Simulation summary

Within LDA on r2SCAN+rVV10 geometries, a freestanding Hf₀.₅Zr₀.₅O₂ membrane with (100) faces and 5 cation layers, derived from the centrosymmetric Pbcn polymorph (indexed on a 4.9 × 5.7 × 5.2 Å cell, Hf and Zr in alternate planes, bare) (remark: not checked against measurements) is found to have an E_surf (mean of both faces) of 2.06 J/m2, an energy difference E − Em (m: bulk monoclinic P21/c phase) of 956.4 meV per cation, an E(parent bulk) − E(monoclinic P21/c bulk) of 194.4 meV per cation and a size of the vacuum-level shift from one face to the other of 0.00 eV. a free-standing (0001) film of 10 cation layers cut from layered hexagonal (P63/mmc) ZnO (indexed on a 3.4 × 3.4 × 4.4 Å cell, bare) was studied in one-shot HSE06 on r2SCAN+rVV10 orbitals and geometries (remark: not checked against measurements), where its E_surf (mean of both faces) equals 0.38 J/m2, its excess energy over wurtzite bulk (P63mc) equals 177.9 meV per cation and its energy of the crystal that it was cut from relative to the bulk wurtzite (P63mc) phase equals 130.2 meV per cation. Within rev-vdW-DF2, the (201) surface of PtSi (Pnma) (outer planes as cut: Pt/Si/Pt/Pt at depths of 0.0/0.2/0.3/1.3 Å, axes: 5.7 × 3.6 × 6.0 Å) (remark: not checked against measurements) is found to have an E_surf (at mid-range chemical potentials) of 1.89 J/m2, an E_surf (Si-poor limit) of 1.80 J/m2 and an E_surf (Si-rich limit) of 1.98 J/m2. a free-standing (010) film of 7 cation layers cut from polar orthorhombic (Pca21) ZrO2 (polar axis c, bare) was studied in PBEsol on r2SCAN+rVV10 geometries (remark: not checked against measurements), where its E_surf (mean of both faces) equals 1.78 J/m2, its energy difference E − Em (m: bulk monoclinic P21/c phase) equals 478.4 meV per cation, its E(parent bulk) − E(monoclinic P21/c bulk) equals 52.3 meV per cation and its size of the vacuum-level shift from one face to the other equals 0.16 eV. a free-standing (100) film of 6 cation layers cut from polar orthorhombic (Pca21) HfO2 (polar axis c, with 4 H2O taken up on each face per 25 Å² cell) was studied in PBEsol on r2SCAN+rVV10 geometries (remark: the same calculation in r2SCAN+rVV10 missed its lab check), where its E_surf (mean of both faces, relative to the crystal and free H2O at 0 K) equals -1.09 J/m2 and its ΔE per adsorbed H₂O with respect to the clean film (negative when adsorption is favored) equals -1.074 eV. a substrate-free TiO₂ film (tetragonal rutile, P42/mnm) with (100) orientation and 5 layers of cations (bare) was studied in one-shot HSE06 on r2SCAN+rVV10 orbitals and geometries (remark: not checked against measurements), where its E_surf (mean of both faces) equals 0.79 J/m2. a freestanding GaN thin film with (0001) orientation and 6 cation layers derived from the wurtzite structure (P63mc) (2×2 cell, with 3 × (Cl⁻ added on the positive face and H⁺ added on the negative face) per 35 Å² cell) was studied in r2SCAN on r2SCAN+rVV10 geometries (remark: not checked against measurements), where its E_surf (mean of both faces, relative to the crystal and free HCl at 0 K) equals -0.08 J/m2, its E_rel (refs. bulk P63mc WZ and free HCl, 0 K) equals -14.4 meV per cation and its ΔE per surface charge pair added by HCl uptake, vs. the bare slab (negative if favorable) equals -4.934 eV. A (10-15)-oriented surface of elemental ruthenium (Ru) (P6₃/mmc, No. 194) (outer planes as cut: Ru/Ru/Ru/Ru at depths of 0.0/0.7/0.8/1.5 Å) was studied in optB88-vdW//rev-vdW-DF2 (remark: not checked against measurements), where its E_surf equals 3.15 J/m2.